1. aqueous-phase reaction of H₃PO₄, aided by H₃O⁺, with the silicon nitride model compound Si(NH₂)₂F-NHSiH₃ to break the Si–N bond, with 3 extra water molecules treated explicitly, 1 mol L⁻¹ preassembled etchant, via an associative pathway: ωB97M-V/SMD//B3LYP-D4 (remark: this method missed its lab check; probably overstates the barrier, as another protonated group would leave first; ωB97M-V's Si-N barriers are far below those from measured etch rates) in vacuo electronic energy contribution to the free energy of activation at 25 °C 40.4 kJ mol⁻¹, continuum solvation component of the Gibbs free energy barrier at 25 °C 16.8 kJ mol⁻¹, zero-point energy contribution to the Gibbs free energy of activation at 25 °C -9.4 kJ mol⁻¹, thermal enthalpy part of the Gibbs energy barrier at 25 °C 1.1 kJ mol⁻¹, entropy correction (-TΔS) to the Gibbs activation energy at 25 °C -3.2 kJ mol⁻¹
2. the aqueous cleavage of the Si-O bond of Si(OH)F2-OSiH3 (a cluster model of SiO2) by OH⁻ with N(CH3)4⁺, 3 further explicit waters, etchant at 1 mol/L, its parts already together, associative path: ωB97M-V/SMD//B3LYP-D4 (remark: this method missed its lab check) in vacuo electronic energy contribution to the free energy of activation at 25 °C 109.2 kJ mol⁻¹, continuum solvation component of the Gibbs free energy barrier at 25 °C -48.0 kJ mol⁻¹, zero-point energy contribution to the Gibbs free energy of activation at 25 °C -4.6 kJ mol⁻¹, thermal enthalpy part of the Gibbs energy barrier at 25 °C -3.5 kJ mol⁻¹, entropy correction (-TΔS) to the Gibbs activation energy at 25 °C 6.1 kJ mol⁻¹
3. Zr-O cleavage reaction in the wet etch of Zr silicate by aqueous OH⁻ (model cluster Zr(OH)₃-OSi(OH)₃), hydrolysis in 1 M etchant with 3 extra explicit solvent waters: ωB97M-V/SMD//B3LYP-D4 (remark: this method missed its lab check; the metal has fewer neighbors than in many solids, so may react far more easily than its film; the metal may hold too few waters; ωB97M-V's barriers on metals are below measured ones; forms with a further bridge, which can be much lower, were left out) in vacuo electronic energy contribution to the free energy of activation at 25 °C 11.2 kJ mol⁻¹, continuum solvation component of the Gibbs free energy barrier at 25 °C 30.5 kJ mol⁻¹, zero-point energy contribution to the Gibbs free energy of activation at 25 °C 1.0 kJ mol⁻¹, thermal enthalpy part of the Gibbs energy barrier at 25 °C -5.3 kJ mol⁻¹, entropy correction (-TΔS) to the Gibbs activation energy at 25 °C 10.5 kJ mol⁻¹
4. wet-etch step in which aqueous OH⁻ cleaves the Ge-H bond of the Ge cluster model Ge(GeH₃)₃-H, adduct-free direct pathway, 1 M etchant, 3 added explicit waters: ωB97M-V/SMD//B3LYP-D4 (remark: this method missed its lab check; rough, as its top isn't a saddle; ωB97M-V's barriers for Ge and SiGe are far above those from measured etch rates) in vacuo electronic energy contribution to the free energy of activation at 25 °C 71.5 kJ mol⁻¹, continuum solvation component of the Gibbs free energy barrier at 25 °C 2.9 kJ mol⁻¹, zero-point energy contribution to the Gibbs free energy of activation at 25 °C -0.4 kJ mol⁻¹, thermal enthalpy part of the Gibbs energy barrier at 25 °C 0.6 kJ mol⁻¹, entropy correction (-TΔS) to the Gibbs activation energy at 25 °C 53.6 kJ mol⁻¹
5. neutral Si–N hydrolysis of Si(NHSiH₃)₂F-NHSiH₃ (Si3N4 cluster model) in water, in neat water with 3 additional explicit waters, associative route: ωB97M-V/SMD//B3LYP-D4 (remark: this method missed its lab check; ωB97M-V's Si-N barriers are far below those from measured etch rates) in vacuo electronic energy contribution to the free energy of activation at 25 °C 42.3 kJ mol⁻¹, continuum solvation component of the Gibbs free energy barrier at 25 °C -28.2 kJ mol⁻¹, zero-point energy contribution to the Gibbs free energy of activation at 25 °C 2.0 kJ mol⁻¹, thermal enthalpy part of the Gibbs energy barrier at 25 °C -5.4 kJ mol⁻¹, entropy correction (-TΔS) to the Gibbs activation energy at 25 °C 57.8 kJ mol⁻¹
6. wet-etch step in which HCl in water breaks the Hf-O bond of the HfO₂ cluster model Hf(OH)₃-OHf(OH)₃, explicit solvation by 3 extra waters, 1 molar etchant in preassociated form, bond from metal to entering group formed first: ωB97M-V/SMD//B3LYP-D4 (remark: this method missed its lab check; the metal has fewer neighbors than in many solids, so may react far more easily than its film; the metal may hold too few waters; ωB97M-V's barriers on metals are below measured ones; forms with a further bridge, which can be much lower, were left out) in vacuo electronic energy contribution to the free energy of activation at 25 °C 90.7 kJ mol⁻¹, continuum solvation component of the Gibbs free energy barrier at 25 °C -31.8 kJ mol⁻¹, zero-point energy contribution to the Gibbs free energy of activation at 25 °C -3.0 kJ mol⁻¹, thermal enthalpy part of the Gibbs energy barrier at 25 °C -2.0 kJ mol⁻¹, entropy correction (-TΔS) to the Gibbs activation energy at 25 °C 3.2 kJ mol⁻¹
7. Si-Si bond cleavage in Si(SiH₃)(OH)₂-SiH₃ (a cluster model of silicon) by F⁻ in aqueous solution, 3 additional explicit H₂O, etchant at 1 mol L⁻¹, associative reaction path: ωB97M-V/SMD//B3LYP-D4 (remark: this method missed its lab check) in vacuo electronic energy contribution to the free energy of activation at 25 °C -89.1 kJ mol⁻¹, continuum solvation component of the Gibbs free energy barrier at 25 °C 62.4 kJ mol⁻¹, zero-point energy contribution to the Gibbs free energy of activation at 25 °C 9.7 kJ mol⁻¹, thermal enthalpy part of the Gibbs energy barrier at 25 °C -3.6 kJ mol⁻¹, entropy correction (-TΔS) to the Gibbs activation energy at 25 °C 63.0 kJ mol⁻¹
8. the aqueous cleavage of the Si-H bond of Si(OSiH3)3-H (a cluster model of silicon's native oxide) by HF, 3 further explicit waters, etchant at 1 mol/L, associative path: ωB97M-V/SMD//B3LYP-D4 (remark: this method missed its lab check) in vacuo electronic energy contribution to the free energy of activation at 25 °C 48.0 kJ mol⁻¹, continuum solvation component of the Gibbs free energy barrier at 25 °C -21.4 kJ mol⁻¹, zero-point energy contribution to the Gibbs free energy of activation at 25 °C -1.1 kJ mol⁻¹, thermal enthalpy part of the Gibbs energy barrier at 25 °C -1.7 kJ mol⁻¹, entropy correction (-TΔS) to the Gibbs activation energy at 25 °C 59.6 kJ mol⁻¹
9. HF₂⁻-mediated Hf–O bond scission in the HfO₂ model cluster Hf(OH)₃-OHf(OH)₃ in water, no further explicit waters, etchant at 1 mol/L, a path on which the metal first binds the new group: ωB97M-V/SMD//B3LYP-D4 (remark: this method missed its lab check; the metal has fewer neighbors than in many solids, so may react far more easily than its film; the metal may hold too few waters; with so few waters the separated reactants lie too high, so the etchant seems too reactive; ωB97M-V's barriers on metals are below measured ones; forms with a further bridge, which can be much lower, were left out) in vacuo electronic energy contribution to the free energy of activation at 25 °C 26.4 kJ mol⁻¹, continuum solvation component of the Gibbs free energy barrier at 25 °C 59.9 kJ mol⁻¹, zero-point energy contribution to the Gibbs free energy of activation at 25 °C -15.3 kJ mol⁻¹, thermal enthalpy part of the Gibbs energy barrier at 25 °C 0.4 kJ mol⁻¹, entropy correction (-TΔS) to the Gibbs activation energy at 25 °C -3.5 kJ mol⁻¹
10. the aqueous cleavage of the In-O bond of InF2(H2O)-OIn(OH)2(H2O) (a cluster model of In2O3) by OH⁻, 3 further explicit waters, etchant at 1 mol/L, hydrolysis: ωB97M-V/SMD//B3LYP-D4 (remark: this method missed its lab check; the metal has fewer neighbors than in many solids, so may react far more easily than its film; the metal may hold too few waters; ωB97M-V's barriers on metals are below measured ones; forms with a further bridge, which can be much lower, were left out) in vacuo electronic energy contribution to the free energy of activation at 25 °C 17.1 kJ mol⁻¹, continuum solvation component of the Gibbs free energy barrier at 25 °C 27.4 kJ mol⁻¹, zero-point energy contribution to the Gibbs free energy of activation at 25 °C -1.9 kJ mol⁻¹, thermal enthalpy part of the Gibbs energy barrier at 25 °C -2.4 kJ mol⁻¹, entropy correction (-TΔS) to the Gibbs activation energy at 25 °C 4.0 kJ mol⁻¹
11. splitting of Si(OH)₃-OH at its Si-O bond by H₃PO₄ with water as the solvent, 3 additional explicit H₂O, etchant at 1 mol L⁻¹, associative reaction path: ωB97M-V/SMD//B3LYP-D4 (remark: this method missed its lab check) in vacuo electronic energy contribution to the free energy of activation at 25 °C -67.9 kJ mol⁻¹, continuum solvation component of the Gibbs free energy barrier at 25 °C 61.2 kJ mol⁻¹, zero-point energy contribution to the Gibbs free energy of activation at 25 °C 10.5 kJ mol⁻¹, thermal enthalpy part of the Gibbs energy barrier at 25 °C -5.6 kJ mol⁻¹, entropy correction (-TΔS) to the Gibbs activation energy at 25 °C 64.2 kJ mol⁻¹
12. Sn-O bond breaking by HF(aq) plus H₃O⁺(aq) in SnO₂ modeled as a Sn(OH)₂F-OSn(OH)₃ cluster, explicit solvation by 3 extra waters, 1 molar etchant in preassociated form, bond from metal to entering group formed first: ωB97M-V/SMD//B3LYP-D4 (remark: this method missed its lab check; the metal has fewer neighbors than in many solids, so may react far more easily than its film; the metal may hold too few waters; ωB97M-V's barriers on metals are below measured ones; forms with a further bridge, which can be much lower, were left out) in vacuo electronic energy contribution to the free energy of activation at 25 °C 87.0 kJ mol⁻¹, continuum solvation component of the Gibbs free energy barrier at 25 °C -17.0 kJ mol⁻¹, zero-point energy contribution to the Gibbs free energy of activation at 25 °C -4.2 kJ mol⁻¹, thermal enthalpy part of the Gibbs energy barrier at 25 °C -0.4 kJ mol⁻¹, entropy correction (-TΔS) to the Gibbs activation energy at 25 °C 0.3 kJ mol⁻¹